Simulation summary

| Crystal | Space group | System | Theory | Remark | Result |
|---|---|---|---|---|---|
| PtMgO$_3$ | R$\bar{3}$ | temperature: 300 | Boltzmann equation in r2SCAN | - | mean κ$_{lat}$ at T = 300 K obtained by solving the phonon Boltzmann equation with r2SCAN force constants 21.18 W m⁻¹ K⁻¹; lattice thermal conductivity along the least conductive direction at 300 K (BTE, r2SCAN) 13.75 W m⁻¹ K⁻¹; κ$_L$ anisotropy (max/min) at 300 K from the r²SCAN phonon BTE 1.81; average relative linewidth ⟨Γ/ω⟩ at 300 K from the r2SCAN phonon Boltzmann equation 0.83 %; wave-like tunneling fraction of the lattice thermal conductivity at 300 K from the Boltzmann transport equation with r2SCAN 0.97 % |
| orthorhombic zinc germanium nitride | - | temperature: 300 | Boltzmann equation in the hybrid HSE06 | - | orientationally averaged κ$_{ph}$ at T = 300 K from the BTE with HSE06 force constants 64.67 W m⁻¹ K⁻¹; κ$_L$ along the lowest-κ$_L$ direction (HSE06, 300 K) 62.6 W m⁻¹ K⁻¹; lattice thermal conductivity anisotropy ratio κ$_{max}$/κ$_{min}$ at 300 K (BTE, HSE06) 1.09; HSE06-BTE average phonon linewidth normalized by frequency at 300 K 0.71 %; relative coherence contribution to the lattice thermal conductivity at 300 K (BTE, HSE06) 0.34 % |
| PtIrSc$_2$ | P4/mmm | - | DFT (r2SCAN) | - | bulk modulus B 165 GPa |
| HfS2 | P63/mmc | - | TASK | - | computed energy difference ΔE$_g$ between the smallest direct and fundamental band gaps in TASK 0.85 eV |
| TaHfSb | Pnma | spin-orbit: if heavy | the Boltzmann equation for a metal (on r2SCAN's electron-phonon coupling, with PBEsol's spin-orbit correction) | - | resistivity due to electron-phonon scattering at 300 K 71.91 μΩ·cm; r2SCAN electron-phonon resistivity at 300 K in the lowest-resistivity direction, including any SOC correction 57.75 μΩ·cm; resistivity anisotropy ρ$_{max}$/ρ$_{min}$ (r2SCAN, with any spin-orbit correction) 1.68; electronic mean free path ℓ at T = 300 K 4.6 nm; Drude momentum relaxation time of electrons at 300 K in r2SCAN, with any spin-orbit coupling correction included 11.0 fs; electrical resistivity of a square nanowire 8 nm wide at 300 K (r2SCAN, with any SOC correction) 85.4 μΩ·cm |
| Nb$_5$Ti$_2$B | Cmcm | - | DFT (PBEsol) | - | crystal density 7.60 g cm⁻³; ΔE vs. competing phases 40 meV atom⁻¹; N(E$_F$) 1.34 per eV per atom |
| PtSeS | R3m | - | vdW-DF-cx | - | formation energy from the elements -0.36 eV atom⁻¹ |
| Al$_2$Co$_4$MnHf (113) surface | P4/mmm | - | DFT (r2SCAN) | - | surface energy 2.52 J/m² |
| TbFeO3 | R3c | - | derived from displacements and Berry phases for the dielectric response (r2SCAN+U) | - | average frequency ω$_{avg}$ of the polar lattice vibrations 254 1/cm |
| In$_8$Cu$_9$Eu$_2$ | R$\bar{3}$m | - | DFT (r2SCAN) | - | net magnetic moment μ 0.00 μ_B/atom |
| GaMgSrNaSe$_4$ | I$\bar{4}$ | - | DFT (r2SCAN) | - | G 11.9 GPa; modulus of elasticity in tension 32.3 GPa |
| Zn$_3$CdMg$_2$Sr$_3$Sb$_6$ | Cm | - | DFT (r2SCAN) | - | net magnetic moment μ 0.00 μ_B/atom |
| W$_3$Zn$_2$O$_8$ | P6$_3$mc | temperature: 300 | Boltzmann equation in the hybrid HSE06 | - | orientationally averaged κ$_{ph}$ at T = 300 K from the BTE with HSE06 force constants 11.66 W m⁻¹ K⁻¹; min. principal κ$_L$ (300 K, BTE, HSE06) 6.53 W m⁻¹ K⁻¹; lattice thermal conductivity anisotropy ratio κ$_{max}$/κ$_{min}$ at 300 K (BTE, HSE06) 2.18; HSE06-BTE average phonon linewidth normalized by frequency at 300 K 1.09 %; relative coherence contribution to the lattice thermal conductivity at 300 K (BTE, HSE06) 2.15 % |
| TiNi$_7$Li$_3$O$_{11}$ (111) surface | P1 | - | DFT (r2SCAN) | may be polar | surface energy 1.38 J/m² |
| Rb3As4OCl6F7 | P1 | - | HSE06, of the electrons alone, at long wavelengths | - | birefringence Δn 0.233; refractive index n 1.520 |
| NiBaO2 | Cmcm | temperature: 600, bands: hse06, carriers: holes, doping: 19 | strained cells' stresses (r2SCAN+U+rVV10) | - | longitudinal elastic stiffness given to AMSET 137 GPa |